DFT results

amorphous InZnO_x (In/Zn = 1/2), O atom (neighbours Zn at 1.93 Å (which has 3 O), Zn at 2.02 Å (4 O), In at 2.17 Å (6 O), In at 2.31 Å (6 O); 2.81 Å from the defect) at an O vacancy (charge +1; the missing O was bonded to 4 Zn; nearest metals Zn at 1.9 Å, Zn at 1.9 Å, Zn at 2.0 Å, Zn at 2.4 Å and Zn at 3.4 Å) | r²SCAN (remark: a learned potential made the glass; it may ionize in a larger cell; this form is never the stable one in HSE06) | s-like net spin within the atom's PAW radius: 0.005 electrons | α minus β p-electron population in the atom's PAW sphere: 0.035 electrons
gas-phase reaction Sb(SH)3 → Sb(SH)2 + SH | CCSD(T)//PBE0-D3(BJ) (remark: not checked against measurements) | bond-breaking enthalpy at 298 K: 244.7 kJ/mol
clean a-InGaZnO$_4$ slab, O atom (bonded to C; one of 5 alike) of intact adsorbed Mo(CO)6, surface coverage 0.86 nm⁻² | HSE06 ΔSCF on r2SCAN+rVV10 geometries (remark: its lab check passed, but had no case like this; one small patch, and a learned potential made the glass) | oxygen 1s ionisation energy referred to the adsorbate-free surface's vacuum level after calibration against a single measured line: 539.74 eV | O 1s chemical shift referenced to the substrate's own O 1s line: 3.69 eV
gas-phase dissociative ionization e⁻ + AlMe2(NHtBu) → AlMe(NHtBu) + CH3⁺ + 2 e⁻ | ωB97M-V//ωB97X-D3(BJ) (remark: not checked against measurements) | thermochemical threshold at 0 K: 13.41 eV
gaseous CoCl2(NCMe), name: (acetonitrile)dichlorocobalt | ωB97M-V//ωB97X-D3(BJ) | energy change of the cation on relaxation from the neutral geometry: -0.35 eV | E⁻(R$_{anion}$) − E⁻(R$_{neutral}$) for an anion made of weakly interacting fragments: -0.77 eV
hexagonal LaPdPb intermetallic in P$\bar{6}$2m, at the r2SCAN equilibrium geometry | r²SCAN | G/A (ballistic) across (0001): 0.233 ×10¹⁵ S/m² | G/A (ballistic) across (10$\bar{1}$0): 0.130 ×10¹⁵ S/m² | G/A (ballistic) across (11$\bar{2}$0): 0.130 ×10¹⁵ S/m² | G/A (ballistic) across (10$\bar{1}$1): 0.224 ×10¹⁵ S/m²
aqueous cleavage of the Si-N bond of SiF3-NHSiH3 (a cluster model of silicon nitride) by acetic acid, with 3 extra explicit water molecules and 1 M etchant, via an associative route | LC-ωPBE-D3(BJ)/SMD//B3LYP-D4 (remark: this method missed its lab check; in ωB97M-V/SMD it lies below a neighboring minimum, so is no barrier from that side) | ΔG(separated reactants → TS2) at 25 °C (H transfer): 10.4 kJ/mol | G(TS3, H transfer) − G(isolated reactants) at 25 °C: 11.8 kJ/mol
hexagonal close-packed zinc | r2SCAN + Boltzmann transport | electron-phonon resistivity at 673 K along [100]: 15.3 μΩ·cm | phonon-limited electrical resistivity along c at 673 K: 19.4 μΩ·cm | phonon-limited electrical resistivity at 673 K, averaged over directions: 16.5 μΩ·cm
the gas-phase dissociative electron attachment e⁻ + MeCHO → CH2CHO + H⁻, parent molecule: acetaldehyde | r2SCAN-D4//ωB97X-D3(BJ) (remark: not checked against measurements) | thermochemical threshold at 0 K: 3.13 eV
tetragonal molybdenum disilicide in I4/mmm, unsupported (110) film with a thickness of 1.36 nm, made, 6 monolayers | PBEsol on rescaled r2SCAN geometries (remark: this method missed its lab check on elements' work functions) | work function: 4.23 eV
monoclinic hafnia, Ca on the Hf site (Ca$_\text{Hf}$), -2 charge state, excluding phonon scattering by free carriers, isotropic average | r2SCAN + T-matrix and Boltzmann transport (remark: this method missed its lab check on dopants that give free carriers; the defect's scattering is probably a little low; the host's anharmonic force constants fit less well than usual) | number density of defects degrading the 300 K lattice thermal conductivity by 10%: 8.2e+19 cm⁻³
O vacancy near the interface of SiO$_2$ on both polar faces of 4H-SiC, 0.9 Å into the amorphous SiO2 from interface 1, the Si face, (0001), of 4H-SiC against SiO2, total charge 0, reaction: Si-Si + H2O → Si-OH + H-Si | RPBE (remark: one path at one site in one model; the bonds that change differ from those named; an end point may not be fully relaxed; more than one step, with one saddle converged; not checked against measurements) | transition-state energy relative to the isolated neutral site and gas-phase H$_2$O: 2.69 eV
hydrogen-passivated Si(100)-2×1 surface with a single H on every dimer atom, Si atom (in F2Si; bonded to 2 F, and to 2 Si of the surface) of reacted SiF2 (inserted into a surface Si-Si bond), surface coverage 0.85 nm⁻² | HSE06 ΔSCF on r2SCAN+rVV10 geometries (remark: its lab check passed, but had no case like this; other products may be lower) | silicon 2p3/2 ionisation energy referred to the adsorbate-free surface's vacuum level after calibration against a single measured line: 106.34 eV | Si 2p3/2 chemical shift referenced to the substrate's own Si 2p3/2 line: 2.43 eV
gas-phase dissociative electron attachment e⁻ + CH2=CMeCOOMe → CH3OCO + CH3CCH2⁻, parent molecule: methyl methacrylate | CCSD(T)//ωB97X-D3(BJ) (remark: not checked against measurements) | thermochemical threshold at 0 K: 3.73 eV
dissociation of adsorbed SiF$_2$I into adsorbed SiF$_2$ and I on Si/Ti-terminated C54 TiSi$_2$(131) (a < b < c setting) | optB88-vdW//rev-vdW-DF2 (remark: not checked against measurements) | ΔE$_{rxn}$ (species adsorbed separately): -0.44 eV
the gas-phase dissociative ionization e⁻ + ZnH(OiPr) → ZnH + OiPr⁺ (rearranged) + 2 e⁻ | ωB97M-V//ωB97X-D3(BJ) (remark: not checked against measurements; unsure, as CCSD(T) disagrees) | thermochemical threshold at 0 K: 9.33 eV